First-principles data

K2RuO2F4 [C2/m, No. 12] | HSE06 | calculated band gap Eg 3.24 eV
cadmium tin zinc oxide CdSn2ZnO4 [Imm2, No. 44] | RS-DDH | calculated band gap Eg 1.54 eV
copper aluminum indium sulfide Cu4AlInS6 [Cm, No. 8] | HSE06 | calculated band gap Eg 0.00 eV
samarium chromium molybdenum oxide Sm2CrMoO8 [I-4m2, No. 119], +1.5% axial strain in the [001] direction | PBEsol+DMFT (remark: 4f levels left out) | calculated band gap Eg 0.78 eV